We ran PBEsol on rescaled r2SCAN geometries on a freestanding (110) thin film (t = 0.21 nm) of Ir-Al compound IrAl (Pm-3m, No. 221) (1 atomic layer) and found that its Fermi-level DOS per atom is 1.21 states/(eV atom).

When an isolated [001] nanowire with a diameter of 0.48 nm, made of TiSi (titanium monosilicide) (Pnma, No. 62) (6 atoms per repeat, as Ti3Si3) is calculated with DFT-r2SCAN (remark: partly reconstructed from the ideal cut; magnetic here, unlike the bulk, perhaps spuriously; functionals differ widely on its moments), the Fermi-level DOS per atom is 0.239 states/(eV atom).

When a free-standing 0.23 nm thick (110) film of Nb (Im-3m) (1 atomic layer) is calculated with DFT-r2SCAN, the Fermi-level DOS per atom is 1.61 states/(eV atom).

We ran DFT-PBEsol on randomly placed Fe atoms on Si sites in FeSi2 (P4/mmm) (6.2 per 100 lattice sites, or 9% of the Si sites, begun with parallel moments) and found that its Fermi-level DOS per atom is 0.43 states/(eV atom).

We ran PBEsol on rescaled r2SCAN geometries on a freestanding (110) thin film (t = 1.36 nm) of WSi₂ (tungsten silicide) (I4/mmm, No. 139) (6 atomic layers) and found that its Fermi-level DOS per atom is 0.549 states/(eV atom).

We ran DFT-r2SCAN on a freestanding (111) thin film (t = 1.78 nm) of Ir (iridium) (Fm-3m, No. 225) (8 atomic layers, with 7.8 H atoms/nm² adsorbed in an ordered layer on the top face) and found that its density of states at the Fermi energy per conductor atom is 0.851 states/(eV atom).

We ran DFT-r2SCAN on a freestanding (010) thin film (t = 0.5 nm) of NiSi (nickel monosilicide) (Pnma, No. 62) (3 atomic layers) and found that its Fermi-level DOS per atom is 0.357 states/(eV atom).

When randomly distributed N vacancies in TaN (tantalum(III) nitride) (Fm-3m, No. 225) (12.0 per 100 lattice sites, or 24% of the N sites) is calculated with r2SCAN on PBEsol geometries (remark: the perfect host distorts too), the Fermi-level DOS per atom is 0.34 states/(eV atom).

When an isolated [10-10] nanowire with a diameter of 0.47 nm, made of Ru (elemental ruthenium) (P6₃/mmc, No. 194) (6 atoms per repeat) is calculated with RPBE on rescaled r2SCAN geometries, the Fermi-level DOS per atom is 1.62 states/(eV atom).

We ran RPBE on rescaled r2SCAN geometries on a freestanding (110) thin film (t = 0.23 nm) of Ta (elemental tantalum) (Im-3m, No. 229) (1 atomic layer) and found that its Fermi-level DOS per atom is 1.84 states/(eV atom).

We ran RPBE on rescaled r2SCAN geometries on a freestanding (0001) thin film (t = 0.8 nm) of MoP (molybdenum monophosphide) (P-6m2, No. 187) (5 atomic layers, both faces Mo-terminated, with 5.5 H atoms/nm² adsorbed in an ordered layer on the top face) (remark: functionals differ widely on its moments) and found that its density of states at the Fermi energy per conductor atom is 1.47 states/(eV atom).

When a freestanding (110) thin film (t = 1.03 nm) of Pt-Al compound PtAl (P2₁3, No. 198) (18 atomic layers, both faces Al-terminated and cut 0.65 Å above the next Al/Pt layer) is calculated with PBEsol + non-self-consistent spin-orbit coupling on rescaled r2SCAN geometries, the Fermi-level DOS per atom is 0.345 states/(eV atom).

We ran PBEsol on rescaled r2SCAN geometries on a free-standing 3.04 nm thick (110) film of NiAl (Pm-3m) (15 atomic layers, with 8.6 F atoms/nm² adsorbed in an ordered layer on the top face) and found that its density of states at the Fermi energy per conductor atom is 0.422 states/(eV atom).

We ran DFT-r2SCAN on an isolated [111] nanowire with a diameter of 1.18 nm, made of Mo (molybdenum) (Im-3m, No. 229) (19 atoms per repeat) and found that its Fermi-level DOS per atom is 0.934 states/(eV atom).

When the amorphous phase of Cu₅₀Si₅₀ (melt-quenched) is calculated with LDA on PBEsol geometries (remark: a learned potential made the glass), the g(EF) is 0.28 states/(eV atom).

We ran RPBE on rescaled r2SCAN geometries on a free-standing 1.24 nm diameter [110] nanowire of TaP (I41md) (36 atoms per repeat, as Ta18P18) (remark: partly reconstructed from the ideal cut) and found that its Fermi-level DOS per atom is 0.497 states/(eV atom).

We ran r2SCAN on rescaled PBEsol geometries on a freestanding (110) thin film (t = 0.42 nm) of Pt (platinum) (Fm-3m, No. 225) (3 atomic layers) and found that its Fermi-level DOS per atom is 1.18 states/(eV atom).

When randomly placed Si atoms on Ni sites in Ni2Si (Pnma) (12.0 per 100 lattice sites, or 18% of the Ni sites) is calculated with DFT-PBEsol (remark: many defects may have changed form on relaxing; a cell changed shape, which a film might not allow), the Fermi-level DOS per atom is 0.42 states/(eV atom).

When a freestanding (10-10) thin film (t = 0.51 nm) of WC (tungsten monocarbide) (P-6m2, No. 187) (4 atomic layers, unlike faces with the top one C-terminated) is calculated with DFT-r2SCAN (remark: magnetic here, unlike the bulk, perhaps spuriously; functionals differ widely on its moments), the Fermi-level DOS per atom is 0.588 states/(eV atom).

We ran DFT-r2SCAN on a free-standing 0.59 nm thick (001) film of NbAs (I41md) (4 atomic layers, unlike faces with the top one Nb-terminated, with 8.3 N atoms/nm² adsorbed in an ordered layer on the top face) and found that its density of states at the Fermi energy per conductor atom is 1.09 states/(eV atom).

We ran DFT-r2SCAN on a freestanding (100) thin film (t = 1.02 nm) of Al₃Sc (scandium trialuminide) (Pm-3m, No. 221) (5 atomic layers, both faces Al-terminated, with 6 O atoms/nm² adsorbed in an ordered layer on the top face) and found that its density of states at the Fermi energy per conductor atom is 0.271 states/(eV atom).

When the amorphous phase of Ta₂N (melt-quenched) is calculated with LDA on PBEsol geometries (remark: a learned potential made the glass), the g(EF) is 0.46 states/(eV atom) and the energy above the P-3m1 crystal is 0.296 eV/atom.

When a random distribution of interstitial oxygen in NbSi₂ (niobium disilicide) (P6₂22, No. 180) (12.2 per 100 lattice sites) is calculated with DFT-PBEsol, the Fermi-level DOS per atom is 0.33 states/(eV atom).

We ran DFT-r2SCAN on a freestanding (110) thin film (t = 1.9 nm) of RuAl (ruthenium monoaluminide) (Pm-3m, No. 221) (9 atomic layers, with 7.9 N atoms/nm² adsorbed in an ordered layer on the top face) and found that its density of states at the Fermi energy per conductor atom is 0.864 states/(eV atom).